Simulation summary

Calculations on N substituting for O near the a-Al2O3/a-InGa3Zn2O8 interface (mixed Al/Ga coordination (2 Al, 1 Ga), 1.2 Å inside a-Al2O3 from interface 1) with TASK (remark: one site in one model; the glass itself may hold the carrier; not converged with the cell's size; the same calculation in HSE06 missed its lab check) yield a (+1/0) charge transition level above the VBM of amorphous InGa3Zn2O8 of 0.62 eV.